Computed values

Task: estimate the r2SCAN result for Gd16MnSi7O40 [P1].
Answer: modulus of elasticity in shear 57 GPa and elastic modulus 150 GPa

Task: estimate the r2SCANh result for copper titanium telluride (Cu4TiTe4) [I-42m].
Answer: V/N 23.9 A^3/atom

Q: What does derived from HSE06, and from the study of self-trapping (r2SCAN+rVV10, with the carrier's self-interaction removed), with any spin-orbit correction give for rubidium indium gallium fluoride (RbInGa2F8) [Pmmn]?
A: The computed energy gap, corrected for any spin-orbit coupling, minus the depth of the self-trapped hole (STH) state measured from the VBM is 1.81 eV.

Task: estimate the r2SCAN result for Vac_N (q = 0) in AgZn19Ge20N40 [P1] (N-rich).
Answer: formation energy E_f -0.21 eV

Q: What does r2SCAN give for Mg4CuZn4AlSi10P20 [I-4]?
A: The mass density is 2.86 g cm⁻³, the formation energy with respect to competing phases is 23 meV atom⁻¹ and the cohesive energy (E_coh) is 3.80 eV/atom.

Task: estimate the HSE06 result for lithium hafnium chloride (Li2HfCl6) [R-3].
Answer: computed band gap 5.49 eV

Task: estimate the BEEF-vdW result for the Tm-Pt-In compound TmPt4In [F-43m] (compare: mixture).
Answer: formation energy calculated with the BEEF-vdW functional -0.762 eV/atom, BEEF-vdW ensemble standard deviation of the formation energy 0.083 eV/atom, uncertainty in the energy above the competing-phase mixture 74 meV atom⁻¹ and fraction of the ensemble in which it is lower in energy than the mixture of competing phases 6 %

Task: estimate the r2SCAN result for strontium yttrium zirconium nitride (SrY2Zr6N9) [P-31m].
Answer: surface energy of the most stable facet and termination 1.16 J/m² and work function ϕ of the energetically favoured termination of the easiest-to-form crystal face 1.57 eV